- orthorhombic thallium copper tin telluride Tl2Cu2SnTe4 (space group #42): HSE06 HSE06 hole complexity factor 2.9, hole mass m_h along the lowest-mass direction with the HSE06 hybrid functional 0.19 m_0, HSE06-calculated hole mass m_h along the highest-mass direction 1.56 m_0, smallest HSE06-calculated vertical energy distance from the hole band to the next band near the VB edge 0.10 eV, assured hole Fermi surface complexity factor (HSE06) 2.8, assured hole density-of-states effective mass (HSE06) 0.89 m_0